{"compound": "Zn-doped wurtzite Al0.75Sc0.25N with 6.25% cation substitution and compensating N vacancies on 2.08% of N sites", "system": "stress-free, one quasi-random Al33Sc12Zn3N47 cell", "method": "r2SCAN+rVV10", "ECN of N": 3.8, "average bond distance of N to its bonded neighbors [Å]": 1.931}